LDA (VWN) run on SrLiNaSiO₄ (space group I4̄) (remark: doubtful: it includes the strain energy of another functional's geometry) finished: alloy formation enthalpy from the I4̄2m parent compounds Li₂SrSiO₄ and Na₂SrSiO₄ = -14.36 meV per atom